* RhCo4Ag (space group P-6, hexagonal): PBEsol density of states within about 0.2 eV of the Fermi level 0.838 states/eV per atom, spin polarisation near the Fermi level -66.80 %, largest spin moment on one atom 1.841 μB
* VSeTe, two-dimensional structure: PBEsol density of states within about 0.2 eV of the Fermi level 0.604 states/eV per atom, spin polarisation near the Fermi level -45.94 %, largest spin moment on one atom 0.788 μB
* Li2AgBi (space group F-43m), +0.5% uniaxial strain along [001]: PBEsol density of states within about 0.2 eV of the Fermi level 0.068 states/eV per atom, energy relative to the unstrained cell 0.009 meV/atom, uniaxial stress, positive in tension 0.054 GPa
* Al4SbN3 (space group Cm, monoclinic), lattice parameters set to Al4AsN3 values: r²SCAN+D4 density of states within about 0.2 eV of the Fermi level 0.133 states/eV per atom
* B2 ZrRu (space group Pm-3m): PBE density of states within about 0.2 eV of the Fermi level 0.315 states/eV per atom, mean Fermi velocity 6.583 10⁵ m/s, Drude plasma energy (mean over directions) 4.684 eV, resistivity times mean free path, ρλ (mean over directions) 17.17 10⁻¹⁶ Ω m²
* CaHfAu2Sn4 (space group P4/mmm): PBEsol density of states within about 0.2 eV of the Fermi level 0.484 states/eV per atom
* In2Al2O3S3 (space group R3), at 5 GPa: RPBE density of states within about 0.2 eV of the Fermi level 0.151 states/eV per atom
* Co2NiCu (space group P-6m2): r2SCAN density of states within about 0.2 eV of the Fermi level 0.917 states/eV per atom, mean Fermi velocity 3.250 10⁵ m/s, spin polarisation near the Fermi level -70.03 %, largest spin moment on one atom 1.963 μB